Simulation summary

Calculations on the gas-phase dissociation EtCpH⁺ → C6H7 (SMILES [CH2]C1=CC=CC1) + CH3⁺ (parent molecule: 1-ethylcyclopentadiene) with ωB97M-V//ωB97X-D3(BJ) (remark: not checked against measurements) yield an energy of dissociation at 0 K of 4.92 eV.

Calculations on the gas-phase dissociation Sn(CH2SiMe3)Cl3⁺ → Sn(CH2SiMe3)Cl2 + Cl⁺ with ωB97M-V//ωB97X-D3(BJ) (remark: not checked against measurements; the ion is at best metastable) yield an energy of dissociation at 0 K of 7.20 eV.

Calculations on the gas-phase dissociation MoCl(OEt)⁻ → Mo(OEt)⁻ + Cl with ωB97M-V//ωB97X-D3(BJ) (remark: not checked against measurements) yield an energy of dissociation at 0 K of 5.02 eV.

Calculations on IrH(PF3)3⁺ → PF3⁺ + IrH(PF3)2 (gas phase) with ωB97M-V//ωB97X-D3(BJ) (remark: not checked against measurements) yield an energy of dissociation at 0 K of 5.30 eV.

With ωB97M-V//ωB97X-D3(BJ), we obtain for the gas-phase dissociation SiH2(OMe)2⁺ → SiH(OMe)2 + H⁺ (remark: not checked against measurements) an energy of dissociation at 0 K of 7.61 eV.

With ωB97M-V//ωB97X-D3(BJ), we obtain for the dissociation of gaseous (CF3)2CHOH⁺ into isomerized CF3CH(O)CF3⁺ and atomic H (parent molecule: hexafluoroisopropanol) (remark: not checked against measurements) an energy of dissociation at 0 K of 1.39 eV.

Calculations on the gas-phase dissociation WO2Et2⁺ (rearranged) → W(O)Et2 + O⁺ with ωB97M-V//ωB97X-D3(BJ) (remark: not checked against measurements; a ground state's spin is unsure) yield an energy of dissociation at 0 K of 11.84 eV.

Calculations on the reaction SiH3O⁺(g, rearranged) → Si(O)H2⁺(g) + H(g) (parent molecule: siloxy radical) with ωB97M-V//ωB97X-D3(BJ) (remark: not checked against measurements) yield an energy of dissociation at 0 K of 5.58 eV.